Computed values

compound & space group & case & method & remark & result & expt. \\
\hline
monoclinic La$_{2}$GaN$_{3}$ & No. 15 & N-on-Ga antisite defect & r2SCAN with HSE06 band edges & further charges may be stable & transition level above valence band (+3/+2) 0.34 eV; transition level below conduction band (+3/+2) 2.28 eV; transition level above valence band (0/-2) 1.29 eV; transition level below conduction band (0/-2) 1.33 eV & - \\
monoclinic Zr(PO$_{4}$)F & No. 15 & Nb atom occupying a Zr lattice site & r2SCAN with HSE06 band edges & - & transition level above valence band (+1/0) 3.75 eV; transition level below conduction band (+1/0) 2.38 eV; transition level above valence band (0/-1) 4.95 eV; transition level below conduction band (0/-1) 1.18 eV & - \\
wurtzite-derived Zn$_{3}$WN$_{4}$ & - & N interstitial & r2SCAN with HSE06 band edges & further charges may be stable & transition level above valence band (+3/+2) 0.34 eV & - \\
O$_{0.5714}$In$_{0.1429}$Ga$_{0.1429}$Zn$_{0.1429}$ glass & - & Se atom occupying an In site, site-averaged & HSE06 & this method failed its lab check; a learned potential made the glass & transition level above valence band (+3/+2) 1.52 eV; transition level below conduction band (+3/+2) 1.17 eV; transition level above valence band (+3/+1) 1.00 eV & - \\
double perovskite Sr$_{2}$InTaO$_{6}$ & - & Sr vacancy defect & HSE06 & - & transition level above valence band (+2/+1) 0.63 eV & - \\
rock-salt CaO & Fm-3m & Co on Ca's site & r2SCAN with HSE06 band edges & - & transition level above valence band (+3/+2) 0.04 eV; transition level below conduction band (+3/+2) 5.27 eV; transition level above valence band (+2/+1) 0.61 eV & - \\
monoclinic Sr$_{4}$SeS$_{3}$ & No. 12 & Se interstitial & r2SCAN+rVV10 with HSE06 band edges & - & transition level above valence band (+2/+1) 0.01 eV; transition level above valence band (+1/0) 0.39 eV; transition level above valence band (0/-2) 3.14 eV; transition level below conduction band (0/-2) 0.13 eV & - \\
O$_{0.6}$Al$_{0.4}$ glass & - & Bi atom occupying an Al site, site-averaged & HSE06 & this method failed its lab check; a learned potential made the glass & transition level above valence band (+2/+1) 0.88 eV; transition level below conduction band (+2/+1) 4.58 eV & - \\
triclinic CsCa(N$_{3}$)$_{3}$·H$_{2}$O & No. 2 & H vacancy defect, crystallographic site 2i, (x, y, z) = (0.03, 0.54, 0.31) & r2SCAN with HSE06 band edges & further charges may be stable & transition level above valence band (0/-1) 2.38 eV; transition level below conduction band (0/-1) 3.03 eV & - \\
NaCl-type CdS & - & Ag atom occupying a Cd lattice site & HSE06 & - & transition level above valence band (+1/0) 0.44 eV; transition level below conduction band (+1/0) 0.80 eV; transition level above valence band (0/-1) 0.56 eV; transition level below conduction band (0/-1) 0.68 eV & CdS (P63mc): defect level above the valence band 260 meV (for Ag, acceptor) \\
Ba2LaBiO6 & C2/m & Mn on Bi's site & r2SCAN with HSE06 band edges & further charges may be stable & transition level above valence band (+2/+1) 0.86 eV; transition level below conduction band (+2/+1) 2.64 eV; transition level above valence band (+1/0) 1.11 eV; transition level below conduction band (+1/0) 2.39 eV & - \\
orthorhombic Ca2Si & Pnma & B on Si's site & HSE06 & - & transition level above valence band (0/-1) 0.37 eV; transition level below conduction band (0/-1) 0.34 eV & - \\
monoclinic LaCuSe$_{2}$ & No. 14 & La-on-Cu antisite defect & HSE06 & - & transition level above valence band (+2/+1) 1.36 eV; transition level below conduction band (+2/+1) 0.36 eV & - \\
orthorhombic CuScHfS$_{4}$ & No. 74 & Nb atom occupying a Hf lattice site & HSE06 & - & transition level above valence band (+1/0) 0.36 eV; transition level below conduction band (+1/0) 0.54 eV & - \\
O$_{0.6667}$Hf$_{0.1667}$Si$_{0.1667}$ glass & - & Cr atom occupying a Si site, site-averaged & r2SCAN & the same calculation in HSE06 failed its lab check; a learned potential made the glass & transition level above valence band (+2/+1) -0.02 eV; transition level above valence band (+1/0) 0.85 eV; transition level above valence band (0/-1) 2.45 eV; transition level above valence band (-1/-2) 3.85 eV & - \\
cubic Ba$_{4}$O$_{3}$ & No. 215 & O vacancy defect & r2SCAN+rVV10 with HSE06 band edges & further charges may be stable & transition level above valence band (0/-1) 0.20 eV; transition level below conduction band (0/-1) 0.25 eV & - \\